Computed values

## tetragonal Cd2GeO4 in I-42m
HSE06 results
second-order elastic constant C13: 67.08 GPa
second-order elastic constant C33: 73.49 GPa
second-order elastic constant C44: 26.11 GPa
Poisson's ratio (Hill): 0.378
longitudinal wave velocity of the polycrystalline aggregate: 4.447 km/s
polycrystalline transverse sound velocity: 1.972 km/s